DFT (PBEsol) predicts that Li in an interstitial position in diamond (carbon) (charge state -1) (remark: from a small supercell, whose images affect the defect strongly) has an on-site IFC of Li (softest axis) of 18.5 eV/Å², an on-site force constant of Li along the intermediate principal axis of 20.3 eV/Å² and a largest eigenvalue of the on-site force-constant matrix of Li of 36.1 eV/Å².